DFT results

We ran r²SCAN, from the optical spectrum on Fe₄Ni₅ (I4/mmm) and found that its Drude plasma energy ħω_p is 6.40 eV.

We ran r²SCAN on Ga₇Pb₂ (P3̄1m) and found that its net spin moment is 0.0 Bohr magnetons per atom.

We ran r²SCAN+rVV10 on SbSiTe₃ (R3m) and found that its compression modulus is 35 GPa.

We ran HSE on KZnSb (P-6m2) and found that its calculated smallest direct band-gap energy Eg,dir is 1.32 eV.

When the (332) surface plane of Sc₄CoPt (I422) is calculated with r²SCAN, the E_surf is 1.4 J m-2.

We ran r²SCAN+U on Mn₂O(BO₃) (P2₁/c) and found that its frequency of the lowest Γ-point optical mode is 84 cm^-1.

When AgMgGaSe₃ (C222) (gap: own, wavelength: 1550, height: 310) is calculated with r²SCAN+rVV10, with independent particles, the n_max at 1550 nm is 2.67.

We ran r²SCAN with the gap of HSE06, with independent particles on beta′-MoO₃ and found that its k (film, λ = 633 nm) is 0.00 and its refractive index n of the film at 633 nm is 2.49.

We ran HSE on Cd3AsI2Cl (Pm) and found that its calculated smallest direct band-gap energy Eg,dir is 1.72 eV.

When Fe8Zn (I4/mmm) is calculated with r²SCAN, the shear modulus μ is 55 GPa and the Young modulus is 149 GPa.

We ran HSE06, on the structure from r²SCAN on MnGa₂O₄ (Fd3̄m) and found that its high-frequency dielectric constant is 3.71.

We ran HSE on PbTi₂O₆ (Pbcn) (temperature: 300) and found that its lattice contribution to the thermal conductivity at 300 K, maximum over all directions (Boltzmann transport, HSE06) is 4.56 W/m-K, its directionally averaged lattice thermal conductivity κL of the isotopically pure crystal at 300 K from the HSE06 phonon BTE is 3.96 W/m-K, its relative contribution of four-phonon processes to the scattering of heat-carrying modes at 300 K, from the Boltzmann transport equation with HSE06 is 5.6 %, its phonon MFP at 50% of cumulative κL at 300 K from the HSE06 Boltzmann transport equation is 35.9 nm, its κph(300 K) along a from HSE06 Boltzmann transport calculations is 4.18 W/m-K and its phononic thermal conductivity κph parallel to the crystallographic b axis at 300 K from the BTE at the HSE06 level is 3.04 W/m-K.